DFT results

rhombohedral Co4SbAs3S4 in R3 by DFT (PBEsol) → CBM effective mass 3.44 m0
cubic Na3OBr in Pm-3m by DFT (PBE) → hole effective mass mh* harmonically averaged over directions 1.425 m0
orthorhombic GeSiO4 in C222_1, neutral lithium interstitial, 24-site supercell, all Δμ = 0 relative to the elemental phases by DFT (PBEsol) → E_f -0.39 eV
tetragonal YPtGa3 in I-4m2, neutral missing gallium atom (4-fold site), periodic cell with 25 atoms by r²SCAN+D3(BJ)-ATM → density of states within about 0.4 eV of the Fermi energy 0.435 states/eV per atom
monoclinic HfZrTi2Ge2Si6 in C2 by DFT (r2SCAN) → mean interatomic distance between hafnium and its 10 nearest neighbouring atoms 2.770 Å, mean interatomic distance between zirconium and its 10 nearest neighbouring atoms 2.786 Å
tetragonal PbCaTi2O6 in I-42m by DFT (r2SCAN) → unit cell dimension a 5.464 Å, lattice parameter c 7.881 Å, crystallographic density Dx 6.198 g/cm^3, average distance from each atom to its closest neighbor 2.079 Å, mean interatomic distance between titanium and its 6 nearest neighbouring atoms 1.965 Å
trigonal Cd2SSe (11-20) surface in P3m1, 4.2 Å thick film by DFT-LDA → IP 6.17 eV
monoclinic InTeI in P2_1/c, nanosheet, 1L nanosheet by PET-OMAD-S+D3(BJ) (machine-learned potential) → cleaving energy 0.40 J m-2